PBEsol run on L12 CrPt3 (space group Pm-3m, #221), +1.5% biaxial strain parallel to (110) finished: lowest q = 0 optical phonon frequency ν_opt (minus sign if imaginary) = 115.6 cm⁻¹
PBEsol run on cubic intermetallic CaLaPdAu (space group F-43m, #216) finished: B_0 = 71 GPa